Calculated properties

monoclinic HfO2, W interstitial (W_i), charge +3, spin 1/2, about C1 symmetry, nucleus: O with 1 W at 2.08 Å and 3 Hf at 2.10 to 2.29 Å, 2.08 Å from the atom with the most spin by r²SCAN on HSE06 geometries (remark: in a test radical the isotropic part was over 25% off the all-electron value) -> Fermi contact hyperfine coupling a_iso of ¹⁷O -6.40 MHz, oxygen-17 anisotropic hyperfine constant b, defined by A∥ = a + 2b -4.56 MHz
α-quartz SiO2 (P3221), interstitial Li, charge 0, spin 1/2, about C1 symmetry, nucleus: O with 2 Si at 1.61 to 1.63 Å, 3.29 Å from the atom with the most spin by PBEsol on HSE06 geometries (remark: this charge is never the stable one; its structure isn't quite that of the measured centre) -> Fermi contact hyperfine coupling a_iso of ¹⁷O -19.4 MHz, oxygen-17 anisotropic hyperfine constant b, defined by A∥ = a + 2b -1.95 MHz, ¹⁷O NQCC -5.25 MHz, ∫(ρ↑ − ρ↓) dV over the atom's Voronoi cell 0.028 electrons
monoclinic ZrO2 (P21/c), interstitial O next to interstitial O, charge +1, spin 1/2, about C1 symmetry, nucleus: O with 1 O at 1.36 Å and 3 Zr at 2.22 to 2.83 Å, part of the defect and with the most spin by hybrid DFT (HSE06) -> Fermi contact hyperfine coupling a_iso of ¹⁷O -47.5 MHz, oxygen-17 anisotropic hyperfine constant b, defined by A∥ = a + 2b -106 MHz, ∫(ρ↑ − ρ↓) dV over the atom's Voronoi cell 0.574 electrons, atomic s spin population ρ_s (PAW sphere) 0.010 electrons, local p-channel spin population (PAW-sphere projection) 0.520 electrons
bixbyite In2O3, F–H complex (F_i–H_i), charge +1, spin 1/2, about C1 symmetry, nucleus: O with 4 In at 2.22 to 2.27 Å and 1 O at 2.45 Å, with the most spin by DD-PBE0 on HSE06 geometries (remark: the defect's images may have set the spin's place) -> Fermi contact hyperfine coupling a_iso of ¹⁷O -28.3 MHz, oxygen-17 anisotropic hyperfine constant b, defined by A∥ = a + 2b -71.2 MHz, ¹⁷O NQCC -8.51 MHz, ∫(ρ↑ − ρ↓) dV over the atom's Voronoi cell 0.441 electrons
anatase TiO2 (No. 141), Cu substituting for Ti (Cu_Ti), charge +1, spin 2, about Cs symmetry, nucleus: O with 2 Ti at 1.92 Å and 1 Cu at 1.96 Å, 1.96 Å from the atom with the most spin by PBEsol on HSE06 geometries (remark: a lower, rearranged state exists) -> Fermi contact hyperfine coupling a_iso of ¹⁷O -10.3 MHz, oxygen-17 anisotropic hyperfine constant b, defined by A∥ = a + 2b -7.64 MHz, ∫(ρ↑ − ρ↓) dV over the atom's Voronoi cell 0.194 electrons
ZnGaInO4 (No. 10), Sn–vacancy complex (Sn_In–V_Ga), Ga and Zn ordered in rows, charge -1, spin 1/2, on the In site with 6 O at a mean 2.19 Å, about C1 symmetry, nucleus: O with 2 Ga at 1.90 to 1.91 Å and 1 Zn at 1.99 Å, 2.59 Å from the atom with the most spin by hybrid DFT (HSE06) -> Fermi contact hyperfine coupling a_iso of ¹⁷O -7.02 MHz, oxygen-17 anisotropic hyperfine constant b, defined by A∥ = a + 2b -6.69 MHz, ¹⁷O NQCC 4.89 MHz, asymmetry parameter η 0.63, ∫(ρ↑ − ρ↓) dV over the atom's Voronoi cell 0.034 electrons, atomic s spin population ρ_s (PAW sphere) 0.001 electrons
sinoite (Si2N2O), O–H complex (O_N–H_i), charge +1, spin 1/2, about C1 symmetry, nucleus: O with 2 Si at 1.61 to 1.62 Å, 2.42 Å from the atom with the most spin by PBEsol on HSE06 geometries (remark: this charge is never the stable one) -> Fermi contact hyperfine coupling a_iso of ¹⁷O -16.6 MHz, oxygen-17 anisotropic hyperfine constant b, defined by A∥ = a + 2b -3.95 MHz, ¹⁷O NQCC -5.01 MHz, ∫(ρ↑ − ρ↓) dV over the atom's Voronoi cell 0.024 electrons
rock salt MgO, C substituting for O (C_O), charge 0, spin 1, about D3d symmetry, nucleus: O with 6 Mg at 2.10 to 2.14 Å, 2.97 Å from the atom with the most spin, mean of 6 alike by DD-PBE0 on HSE06 geometries -> Fermi contact hyperfine coupling a_iso of ¹⁷O -8.89 MHz, oxygen-17 anisotropic hyperfine constant b, defined by A∥ = a + 2b -3.18 MHz, ¹⁷O NQCC 0.30 MHz, ∫(ρ↑ − ρ↓) dV over the atom's Voronoi cell 0.036 electrons
α-Al2O3 (No. 167), C substituting for O (C_O), charge 0, spin 1, about C2 symmetry, nucleus: O with 4 Al at 1.85 to 1.98 Å, 2.72 Å from the atom with the most spin, mean of 2 alike by DD-PBE0 on HSE06 geometries -> Fermi contact hyperfine coupling a_iso of ¹⁷O -5.50 MHz, oxygen-17 anisotropic hyperfine constant b, defined by A∥ = a + 2b -2.58 MHz, ¹⁷O NQCC 2.61 MHz, ∫(ρ↑ − ρ↓) dV over the atom's Voronoi cell 0.028 electrons
C-type Y2O3, interstitial O (O_i), charge +1, spin 1/2, about C1 symmetry, nucleus: O with 4 Y at 2.26 to 2.35 Å, 2.85 Å from the atom with the most spin by hybrid DFT (HSE06) -> Fermi contact hyperfine coupling a_iso of ¹⁷O -4.37 MHz, oxygen-17 anisotropic hyperfine constant b, defined by A∥ = a + 2b -4.98 MHz, ¹⁷O NQCC 0.51 MHz, asymmetry parameter η 0.16, ∫(ρ↑ − ρ↓) dV over the atom's Voronoi cell 0.027 electrons, atomic s spin population ρ_s (PAW sphere) 0.001 electrons
ordered Hf0.5Zr0.5O2 (No. 7), C substituting for O (C_O), polar orthorhombic phase, Hf and Zr in alternate (001) planes, charge +3, spin 1/2, on the O site with 2 Hf and 2 Zr at a mean 2.19 Å, about C1 symmetry, nucleus: O with 1 C at 1.38 Å, 2 Zr at 2.16 to 2.48 Å and 1 Hf at 2.29 Å, 1.38 Å from the atom with the most spin by r²SCAN on HSE06 geometries (remark: in a test radical the isotropic part was over 25% off the all-electron value) -> Fermi contact hyperfine coupling a_iso of ¹⁷O -18.1 MHz, oxygen-17 anisotropic hyperfine constant b, defined by A∥ = a + 2b -14.3 MHz
alpha-quartz GeO2, oxygen divacancy (V_O–V_O), charge +1, spin 1/2, about C1 symmetry, nucleus: O with 2 Ge at 1.73 to 1.78 Å, 1.78 Å from the atom with the most spin, the higher in isotropic coupling's size of 2 such by r²SCAN on HSE06 geometries (remark: this charge is never the stable one; in a test radical the isotropic part was over 25% off the all-electron value) -> Fermi contact hyperfine coupling a_iso of ¹⁷O -74.2 MHz, oxygen-17 anisotropic hyperfine constant b, defined by A∥ = a + 2b -8.58 MHz